{"compound": "(110)-oriented Si with an otherwise H-saturated surface", "system": "reaction Ge2H5* + H* → GeH2* + GeH4(g) (elimination from an adsorbed fragment; the group's GeH3 leaves with the other site's H, and its Ge atom bonds to that site) at two bonded surface atoms (Ge-Ge2H5 and Ge-H), lateral cell size 1.25 nm²", "method": "transition-state theory on rev-vdW-DF2//r2SCAN+rVV10", "remark": "not checked against measurements; the saddle may be that of another motion; this method's largest rise lies between other states", "log_10 of the elementary rate constant k in s⁻¹ for passage over the barrier at T = 400 °C": 0.2, "log_10 of the elementary rate constant k in s⁻¹ for passage over the barrier at T = 600 °C": 3.5, "log_10 of the elementary rate constant k in s⁻¹ for passage over the barrier at T = 800 °C": 5.6, "log_10 of the elementary rate constant k in s⁻¹ for passage over the barrier at T = 1000 °C": 7.0}